| formula | space group | theory | result |
|---|---|---|---|
| Hf2TaAlC4 | Pmmm | r2SCAN | mass density 11.00 g/cm³; average nearest-neighbour interatomic distance 2.241 Å; lattice constant a 3.211 Å; cell length b 4.480 Å; c 6.432 Å; average nearest-neighbor distance at the 6-coordinate Ta site 2.240 Å |
| LaIrSiC | P4/nmm | MACE-MPA-0 (machine-learned potential) | frequency of the lowest Γ-point optical mode (negative values denote imaginary frequencies) -29.98 cm^-1 |
| Ba2Br5 | Ibam | r2SCAN | lattice constant a 8.664 Å; cell length b 17.02 Å; c 6.299 Å; mass density 4.821 g/cm³; average nearest-neighbour interatomic distance 3.228 Å; distance from bromine to the closest atom in its first coordination shell 3.149 Å |
| ordered MgTe0.75Se0.25 | Pm-3m | PET-MAD-S 1.6 (machine-learned potential) | V/N 25 A^3/atom |